DFT results

HSE06 ΔSCF on r2SCAN geometries predicts that a Ga atom (with a share of the trapped electrons; neighbours O at 1.93, 1.94 and 2.05 Å; nearest metal Zn at 2.70 Å; 1.95 Å from the defect) at an O vacancy holding one H (charge -1; as H on metal; the missing O was bonded to 1 In, 2 Ga and 1 Zn; nearest metals Ga at 2.0 Å, Zn at 2.0 Å, Ga at 2.2 Å, In at 2.4 Å and Zn at 3.3 Å) in amorphous-phase InGaZnO4 (remark: not checked against measurements; a learned potential made the glass; it may ionize in a larger cell; metals trap two of the electrons, and in HSE06 such forms are almost never as stable as charge +1; without the cell's charged background, about 0.2 eV higher per unit of positive charge) has a XPS chemical shift ΔE_b of the Ga 2p level relative to its mean in the defect-free film of -0.72 eV.
LAK ΔSCF on r2SCAN geometries predicts that a Ga atom (neighbours O at 1.83, 1.84 and 1.87 Å; H at 1.57 Å; nearest metal Ga at 2.87 Å; 1.57 Å from the defect) at interstitial H (charge -1; as H on metal; nearest metals Ga at 1.6 Å, Ga at 1.9 Å, Ga at 2.8 Å, Ga at 2.9 Å and Ga at 2.9 Å) in amorphous-phase Ga2O3 (remark: not checked against measurements; a learned potential made the glass; usually not the lowest form at this charge; without the cell's charged background, about 0.2 eV higher per unit of positive charge) has a XPS chemical shift ΔE_b of the Ga 2p level relative to its mean in the defect-free film of -0.10 eV.